Computed values

Compound & Space group & Case & Functional & Remark & Franck–Condon shift dFC in charge state +1, from the geometry of charge state +2 [eV] \\
\hline
4H-SiC & P63mc & P on C's site next to interstitial H, on the hexagonal site of C, net spin 0 μB at charge +2 and 1 μB at charge +1, in a metastable form at charge +2 & HSE & one charge is never the lowest (negative U); the pair isn't bound at some charges; from an extrapolated curve; such values missed their lab check & 1.63 \\